Calculated properties

According to LAK on r2SCAN geometries, an O atom (bonded to 3 In and 1 Zn at 2.09 to 2.16 Å) in low-density amorphous structure of InGaZnO4 at 5.53 grams per cubic centimetre (pristine, quenched model 3) (remark: such values missed their lab check; a learned potential made the glass) has a ¹⁷O quadrupole coupling constant (C_Q) of -2.66 MHz.